Calculated properties

compound; space group; case; theory; remark; result; lab value
Al2IrTi; -; (100) slab, with a thickness of about 8 Å; PBEsol; -; "lattice parameter along the a axis 3.885 Å; lattice parameter b 7.701 Å; ⟨dNN⟩ 2.565 Å; vertical height h between the lowest and highest atoms 6.019 Å"; -
Ga2MgSiN4; I-42m, #121; -; PBEsol+D3(BJ); doubtful: it includes the strain energy of another functional's geometry; E_form -1.15 eV per atom; -
YAlGeO5; Pbam; Cd substituting for Al, 1 in 4; HSE06; doubtful: a hybrid seldom loses a moment, so this one has probably kept a false state from its start; "calculated largest energy gap near the Fermi level 4.311 eV; calculated highest occupied to lowest unoccupied eigenvalue gap 0.000 eV; total spin magnetic moment of the cell 0.000 Bohr magnetons; max. atomic spin moment ms 0.000 Bohr magnetons"; -
CaPb2Te3; -; (010) film, about 10 Å thick, with Sr for the outermost Ca; HISS; -; calculated band gap 1.62 eV; -
ZnRh4Zr2Sc; R-3m, #166; (11-20) slab, 9.0 Å thick; HSE06; doubtful: it includes the strain energy of another functional's geometry; E_surf 1.76 J m-2; -
zinc telluride; P42/mnm, #136; (100) slab, 14.8 Å thick; PBEsol; -; E_surf 0.20 J m-2; ZnTe (F-43m): surface energy = 0.56 J/m² ((110) face, fracture energy, fracture experiments)
Ir6MnTi5; P2/m, #10; (001) slab, 13.2 Å thick; HISS; not the ground state; calculated band gap 0.00 eV; -
In2CuCa; Cmcm, #63; calcium-site strontium (Sr_Ca), 1 of 8 replaced; PBEsol; -; DOS within ~0.4 eV of EF 0.344 states/eV per atom; -
MgSrGe; Pnma, #62; (100) slab, 11.6 Å thick; SCAN; -; E_vac − EF 4.20 eV; -
Hf2ZrTiN4; R-3m; (11-20) surface, 6.3 Å film; r²SCAN+rVV10; -; E_vac − EF 3.31 eV; -
Cd2SnBr6; C2/m; sheet, 2 layers; HISS+SOC; -; ionization potential 7.14 eV; -
BiCu4P10; R3m, #160; bismuth-site tin (Sn_Bi), 1 of 4 replaced; PBEsol+D3(BJ); -; DOS within ~0.4 eV of EF 0.152 states/eV per atom; -